Calculated properties

* LiHg2TlSe4 (I-42m): HISS atomic volume 27.8 Å³ per atom
* GaBAsSb (Pmm2): DFT-r2SCAN atomic volume 20.5 Å³ per atom
* Zn2HgCdS4 (I-4): PET-OMAD-S (machine-learned potential) atomic volume 21.9 Å³ per atom
* AlPdAuZr (F-43m): DFT-PBEsol atomic volume 17.0 Å³ per atom